DFT results

- ZrTi3O8 (space group P2), at 15 GPa: MACE-MPA-0 (machine-learned potential) (remark: without LO-TO splitting) highest phonon wavenumber at q = 0 (without LO–TO splitting) 786 1/cm
- TiHfSr2O6 (space group Fm-3m, no. 225): PBEsol (remark: without LO-TO splitting) highest phonon wavenumber at q = 0 (without LO–TO splitting) 855 1/cm
- cubic CdRbF3 (space group Pm-3m, no. 221): PBEsol (remark: without LO-TO splitting) highest phonon wavenumber at q = 0 (without LO–TO splitting) 407 1/cm
- NbHfN2 (space group P-6m2, no. 187): PBE (remark: without LO-TO splitting) highest phonon wavenumber at q = 0 (without LO–TO splitting) 623 1/cm
- PtLi2 (space group P6/mmm, no. 191): PET-OMat-S (machine-learned potential) (remark: without LO-TO splitting) highest phonon wavenumber at q = 0 (without LO–TO splitting) 492 1/cm
- AlNi2Ti (space group Fm-3m, no. 225): PBE (remark: without LO-TO splitting) highest phonon wavenumber at q = 0 (without LO–TO splitting) 314 1/cm
- ScY (space group P-6m2, no. 187), +2.4% biaxial strain in the (0001) plane: PBE (remark: without LO-TO splitting) highest phonon wavenumber at q = 0 (without LO–TO splitting) 193 1/cm
- NbN (space group Fm-3m, no. 225), at 8 GPa: r²SCAN (remark: without LO-TO splitting) highest phonon wavenumber at q = 0 (without LO–TO splitting) 414 1/cm